At the r2SCAN+D3(BJ) level, Re2MoS5Te in P3m1 (remark: doubtful) shows a formation energy of -0.51 eV atom⁻¹.
According to hybrid DFT (HSE06), the indium iron fluoride InFeF6 in No. 2 (uniaxial strain ε = -0.5% along [11-20]) has a calculated bandgap of 5.11 eV.